Within r2SCAN+rVV10, the band of the O-H stretch of hydrogen-bonded OH bonded to Hf and Si (one mode per cell) at the reacting site before the step O-H* + O-HfBr3* → (O)2HfBr2* + HBr (earlier: HfBr4 binds at O-H and loses Br as HBr) on amorphous SiO2 with 4.1 OH per nm² (1.5 nm² cell) (remark: one small patch, and a learned potential made the glass) is found to have a mean length of the bonds involved in the stretch of 0.980 Å, a longitudinal interatomic force constant (Cartesian IFC) of the bond of 40.9 eV/Å² and a length of the H···O hydrogen bond of 2.01 Å.
Within r2SCAN+rVV10, the band of the C-C stretch of CH3 bonded to C (mixed with the C-C stretch of CH bonded to two C; the higher in wavenumber of 2 such; 2 modes per cell) at the reacting site after the step Si-H* + Ir(acac)3 → Si-Ir(acac)2* + Hacac on hydrogen-terminated silicon (100)-(2×1) with one hydrogen atom at each end of every dimer (computational cell 1.2 nm² in area) (remark: the product may have lower forms) is found to have a mean length of the bonds involved in the stretch of 1.499 Å, a longitudinal interatomic force constant (Cartesian IFC) of the bond of 19.4 eV/Å² and a portion of the band attributable to the stated motion of 47 %.
Within r2SCAN+rVV10, the band of the symmetric N-H stretch of weakly hydrogen-bonded NH2 bonded to Si (one mode per cell) at the reacting site after the step N-H* + Hf(NMe2)4 → N-Hf(NMe2)3* + HNMe2 on β-Si3N4(10-10) with surface densities of 4.5 nm⁻² for NH2 and 4.5 nm⁻² for NH (computational cell 1.3 nm² in area) (remark: the product may have lower forms) is found to have a mean length of the bonds involved in the stretch of 1.017 Å, a longitudinal interatomic force constant (Cartesian IFC) of the bond of 39.6 eV/Å² and a length of the H···N hydrogen bond of 2.22 Å.